Compound & Symmetry & Theory & Plasma frequency ω_p [eV] & RMS Fermi velocity [×10⁵ m/s] & ρλ [×10⁻¹⁶ Ω m²] & ħω_p,min [eV] & Maximum Drude plasma frequency [eV] & ρλ along the most favorable axis [×10⁻¹⁶ Ω m²] \\
\hline
Ir7Ru5 & Cm, no. 8 & DFT (r2SCAN) & 7.68 & 6.09 & 5.54 & 7.37 & 8.05 & 5.19 \\